{"compound": "Tl2HoYSe4", "space_group": "P2/m, #10", "method": "r2SCAN+rVV10 shifted to the HSE06 gap", "refractive index at 589 nm (along b)": 2.91, "refractive index at 589 nm (along a)": 2.91, "refractive index at 589 nm (perpendicular to the ab plane)": 3.04}
{"compound": "ordered Sn0.25Ge0.75Te", "space_group": "Pmn2_1, #31", "method": "r2SCAN+rVV10 shifted to the HSE06 gap", "refractive index at 589 nm (along a)": 2.86, "refractive index at 589 nm (along b)": 5.54, "refractive index at 589 nm (along c)": 5.94}
{"compound": "CaMg5P4", "space_group": "P-3m1, #164", "method": "r2SCAN shifted to the HSE06 gap", "refractive index at 589 nm (across c)": 3.00, "refractive index at 589 nm (along c)": 3.13}
{"compound": "UCm6O12", "space_group": "R-3, #148", "method": "r2SCAN shifted to the HSE06 gap", "refractive index at 589 nm (across c)": 2.19, "refractive index at 589 nm (along c)": 2.16}